{"compound": "amorphous In-Ga mixed oxide with a molar In-to-Ga ratio of 2:1", "system": "O atom (bonded to 3 In and 1 Ga; to 2 In and 1 Ga without the defect; 2.91 Å from the defect) at an O vacancy holding one H (charge +1; as H on metal; the missing O was bonded to 1 In and 2 Ga; nearest metals In at 1.6 Å, Ga at 1.9 Å, Ga at 3.2 Å, In at 3.2 Å and Ga at 3.3 Å)", "method": "HSE06 on r2SCAN geometries", "remark": "such values missed their lab check; a learned potential made the glass; includes a lasting rearrangement of the glass", "quadrupole coupling C_Q of ¹⁷O [MHz]": 2.34}
{"compound": "amorphous Ga-Zn mixed oxide with a molar Ga-to-Zn ratio of 1:2", "system": "O atom (bonded to 2 Ga and 1 Zn at 1.83 to 1.95 Å), defect-free, melt-quenched sample 7", "method": "LAK on r2SCAN geometries", "remark": "such values missed their lab check; a learned potential made the glass", "quadrupole coupling C_Q of ¹⁷O [MHz]": 3.82}
{"compound": "amorphous Ga-Zn mixed oxide with a molar Ga-to-Zn ratio of 1:5", "system": "O atom (bonded to 2 Ga and 1 Zn; 3.49 Å from the defect) at interstitial H (charge -1; as H on metal; nearest metals Zn at 1.5 Å, Zn at 2.0 Å, Zn at 2.7 Å, Zn at 2.8 Å and Zn at 3.0 Å)", "method": "HSE06 on r2SCAN geometries", "remark": "such values missed their lab check; a learned potential made the glass; usually not the lowest form at this charge", "quadrupole coupling C_Q of ¹⁷O [MHz]": 5.15}
{"compound": "amorphous InGaZnO_x (In/Ga/Zn molar ratio 2/1/2)", "system": "O atom (bonded to 1 In and 2 Ga; 4.00 Å from the defect) at interstitial H (charge -1; as H on metal; nearest metals Zn at 1.6 Å, Ga at 2.9 Å, In at 3.0 Å, Zn at 3.0 Å and In at 3.5 Å)", "method": "DFT-r2SCAN", "remark": "such values missed their lab check; a learned potential made the glass; usually not the lowest form at this charge", "quadrupole coupling C_Q of ¹⁷O [MHz]": 4.96, "field-gradient asymmetry η": 0.37}
{"compound": "amorphous In-Ga-Zn oxide (In:Ga:Zn = 1:3:6)", "system": "O atom (bonded to 1 In, 1 Ga and 1 Zn; 2.47 Å from the defect) at interstitial H (charge -1; as H on metal; nearest metals Zn at 1.6 Å, In at 2.2 Å, Zn at 2.6 Å, Ga at 2.7 Å and Ga at 3.1 Å)", "method": "LAK on r2SCAN geometries", "remark": "such values missed their lab check; a learned potential made the glass; usually not the lowest form at this charge; includes a lasting rearrangement of the glass", "quadrupole coupling C_Q of ¹⁷O [MHz]": 3.66}
{"compound": "amorphous Ga-Zn mixed oxide with a molar Ga-to-Zn ratio of 2:1", "system": "O atom (bonded to 3 Ga and 1 Zn; to 2 Ga and 1 Zn without the defect; 3.73 Å from the defect) at interstitial H (charge -1; as a hydroxyl; nearest metals Ga at 2.4 Å, Zn at 2.5 Å, Zn at 2.6 Å, Zn at 2.6 Å and Ga at 2.7 Å)", "method": "LAK on r2SCAN geometries", "remark": "such values missed their lab check; a learned potential made the glass; metals trap two of the electrons; includes a lasting rearrangement of the glass", "quadrupole coupling C_Q of ¹⁷O [MHz]": 3.14}
{"compound": "amorphous In-Zn mixed oxide with a molar In-to-Zn ratio of 1:1", "system": "O atom (bonded to 1 In and 3 Zn at 1.91 to 2.19 Å), defect-free, melt-quenched sample 7", "method": "r2SCAN with semicore states", "remark": "such values missed their lab check; a learned potential made the glass", "quadrupole coupling C_Q of ¹⁷O [MHz]": -2.66}
{"compound": "amorphous Ga2O3", "system": "O atom (bonded to 3 Ga at 1.86 to 2.02 Å) (the lower in coupling of 2 such), defect-free, quenched sample 6", "method": "LAK on r2SCAN geometries", "remark": "such values missed their lab check; a learned potential made the glass", "quadrupole coupling C_Q of ¹⁷O [MHz]": 4.87}
{"compound": "amorphous In-Ga oxide (In:Ga = 1:2)", "system": "O atom (bonded to 1 In and 2 Ga; 2.76 Å from the defect) at interstitial H (charge -1; as H on metal; nearest metals Ga at 1.5 Å, Ga at 1.9 Å, Ga at 2.8 Å, In at 3.0 Å and Ga at 3.1 Å)", "method": "DFT-r2SCAN", "remark": "such values missed their lab check; a learned potential made the glass; usually not the lowest form at this charge", "quadrupole coupling C_Q of ¹⁷O [MHz]": 5.19, "field-gradient asymmetry η": 0.65}
{"compound": "amorphous In-Ga-Zn oxide (In:Ga:Zn = 3:1:2)", "system": "O atom (bonded to 2 In, 1 Ga and 1 Zn; 3.04 Å from the defect) at an O vacancy holding two H (charge 0; as two H on metals; the missing O was bonded to 4 In; nearest metals In at 2.1 Å, In at 2.2 Å, In at 2.5 Å, In at 2.5 Å and Ga at 3.6 Å)", "method": "LAK on r2SCAN geometries", "remark": "such values missed their lab check; a learned potential made the glass", "quadrupole coupling C_Q of ¹⁷O [MHz]": 3.93}
{"compound": "amorphous In-Zn mixed oxide with a molar In-to-Zn ratio of 2:1", "system": "O atom (bonded to 3 In and 1 Zn; to 2 In and 2 Zn without the defect; 2.67 Å from the defect) at interstitial H (charge -1; as H on metal; nearest metals Zn at 1.6 Å, Zn at 2.2 Å, Zn at 2.7 Å, In at 2.8 Å and Zn at 3.0 Å)", "method": "DFT-r2SCAN", "remark": "such values missed their lab check; a learned potential made the glass; usually not the lowest form at this charge; includes a lasting rearrangement of the glass", "quadrupole coupling C_Q of ¹⁷O [MHz]": 2.76, "field-gradient asymmetry η": 0.51}
{"compound": "amorphous In-Ga-Zn oxide (In:Ga:Zn = 1:4:1)", "system": "O atom (bonded to 2 In and 1 Ga; to 2 In, 1 Ga and 1 Zn without the defect; 2.64 Å from the defect) at an O vacancy holding one H (charge +1; as H on metal; the missing O was bonded to 1 In and 2 Ga; nearest metals Ga at 1.8 Å, Ga at 1.9 Å, In at 2.4 Å, Ga at 3.2 Å and Ga at 3.5 Å)", "method": "LAK on r2SCAN geometries", "remark": "such values missed their lab check; a learned potential made the glass", "quadrupole coupling C_Q of ¹⁷O [MHz]": 4.41}
{"compound": "amorphous Ga-Zn oxide (Ga:Zn = 5:1)", "system": "O atom (neighbours Ga at 1.85 Å (which has 4 O), Ga at 1.92 Å (4 O), Ga at 1.97 Å (4 O); 1.42 Å from the defect) at an O vacancy (charge +2; the missing O was bonded to 3 Ga; nearest metals Ga at 2.0 Å, Ga at 2.2 Å, Ga at 2.2 Å, Ga at 3.1 Å and Ga at 3.6 Å)", "method": "HSE06 on r2SCAN geometries", "remark": "such values missed their lab check; a learned potential made the glass", "quadrupole coupling C_Q of ¹⁷O [MHz]": 5.39, "field-gradient asymmetry η": 0.72}
{"compound": "amorphous InGaZnO_x (In/Ga/Zn molar ratio 3/2/1)", "system": "O atom (bonded to 2 In and 1 Ga; 2.68 Å from the defect) at interstitial H (charge -1; as H on metal; nearest metals Zn at 1.8 Å, In at 1.9 Å, Ga at 2.6 Å, Ga at 3.0 Å and In at 3.0 Å)", "method": "LAK on r2SCAN geometries", "remark": "such values missed their lab check; a learned potential made the glass; usually not the lowest form at this charge", "quadrupole coupling C_Q of ¹⁷O [MHz]": 4.43}
{"compound": "amorphous InGaZnO_x (In/Ga/Zn molar ratio 3/1/1)", "system": "O atom (bonded to 3 In and 1 Zn; 2.66 Å from the defect) at an O vacancy holding one H (charge +1; as H on metal; the missing O was bonded to 4 In; nearest metals In at 2.1 Å, In at 2.3 Å, In at 2.3 Å, In at 2.5 Å and In at 3.1 Å)", "method": "LAK on r2SCAN geometries", "remark": "such values missed their lab check; a learned potential made the glass", "quadrupole coupling C_Q of ¹⁷O [MHz]": -1.18}
{"compound": "amorphous In-Ga mixed oxide with a molar In-to-Ga ratio of 1:1", "system": "O atom (bonded to 3 Ga at 1.85 to 1.89 Å), defect-free, melt-quenched sample 8", "method": "LAK on r2SCAN geometries", "remark": "such values missed their lab check; a learned potential made the glass", "quadrupole coupling C_Q of ¹⁷O [MHz]": 4.21}
{"compound": "amorphous In-Zn mixed oxide with a molar In-to-Zn ratio of 5:1", "system": "O atom (bonded to 3 In; 3.09 Å from the defect) at interstitial H (charge -1; as a hydroxyl; nearest metals In at 2.5 Å, In at 2.5 Å, In at 2.6 Å, In at 2.9 Å and In at 2.9 Å)", "method": "LAK on r2SCAN geometries", "remark": "such values missed their lab check; a learned potential made the glass; the structure isn't a minimum in HSE06; it may ionize in a larger cell; metals trap two of the electrons, and in HSE06 such forms are almost never as stable as charge +1; includes a lasting rearrangement of the glass", "quadrupole coupling C_Q of ¹⁷O [MHz]": 5.01}
{"compound": "amorphous In2O3 (a-In2O3)", "system": "O atom (bonded to 4 In; 2.79 Å from the defect) at interstitial H (charge -1; as H on metal; nearest metals In at 2.0 Å, In at 2.1 Å, In at 2.4 Å, In at 2.8 Å and In at 3.3 Å)", "method": "HSE06 on r2SCAN geometries", "remark": "such values missed their lab check; a learned potential made the glass; usually not the lowest form at this charge", "quadrupole coupling C_Q of ¹⁷O [MHz]": 1.59}
{"compound": "amorphous In-Ga oxide (In:Ga = 1:5)", "system": "O atom (bonded to 3 Ga at 1.88 to 1.91 Å) (the lower in coupling of 2 such), defect-free, quenched sample 5", "method": "LAK on r2SCAN geometries", "remark": "such values missed their lab check; a learned potential made the glass", "quadrupole coupling C_Q of ¹⁷O [MHz]": 5.51}
{"compound": "low-density a-InGaZnO4 (ρ = 5.24 g/cm³)", "system": "O atom (bonded to 2 Ga and 1 Zn; to 2 Ga and 2 Zn without the defect; 2.87 Å from the defect) at interstitial H (charge +1; as a hydroxyl; nearest metals Zn at 2.5 Å, In at 2.7 Å, Zn at 3.0 Å, Zn at 3.1 Å and Ga at 3.4 Å)", "method": "DFT-r2SCAN", "remark": "such values missed their lab check; a learned potential made the glass; includes a lasting rearrangement of the glass", "quadrupole coupling C_Q of ¹⁷O [MHz]": 5.00, "field-gradient asymmetry η": 0.33}
{"compound": "amorphous InGaZnO_x (In/Ga/Zn molar ratio 1/3/2)", "system": "O atom (bonded to 2 Ga and 2 Zn at 1.84 to 2.16 Å), defect-free, melt-quenched sample 6", "method": "r2SCAN with semicore states", "remark": "such values missed their lab check; a learned potential made the glass", "quadrupole coupling C_Q of ¹⁷O [MHz]": -2.80}
{"compound": "amorphous InGaZnO_x (In/Ga/Zn molar ratio 10/1/1)", "system": "O atom (bonded to 3 In and 1 Zn; 2.98 Å from the defect) at interstitial H (charge +1; as a hydroxyl; nearest metals In at 2.6 Å, Ga at 2.7 Å, In at 2.7 Å, In at 3.3 Å and In at 3.4 Å)", "method": "HSE06 on r2SCAN geometries", "remark": "such values missed their lab check; a learned potential made the glass; includes a lasting rearrangement of the glass", "quadrupole coupling C_Q of ¹⁷O [MHz]": -4.49}
{"compound": "amorphous Ga-Zn mixed oxide with a molar Ga-to-Zn ratio of 1:1", "system": "O atom (bonded to 2 Ga and 1 Zn; 3.82 Å from the defect) at interstitial H (charge +1; as a hydroxyl; nearest metals Zn at 2.3 Å, Zn at 2.4 Å, Zn at 2.4 Å, Zn at 2.6 Å and Ga at 3.6 Å)", "method": "DFT-r2SCAN", "remark": "such values missed their lab check; a learned potential made the glass", "quadrupole coupling C_Q of ¹⁷O [MHz]": 5.13, "field-gradient asymmetry η": 0.33}
{"compound": "amorphous InGaZnO_x (In/Ga/Zn molar ratio 4/1/1)", "system": "O atom (bonded to 2 In and 1 Ga at 1.91 to 2.13 Å), defect-free, melt-quenched sample 5", "method": "LAK on r2SCAN geometries", "remark": "such values missed their lab check; a learned potential made the glass", "quadrupole coupling C_Q of ¹⁷O [MHz]": 4.88}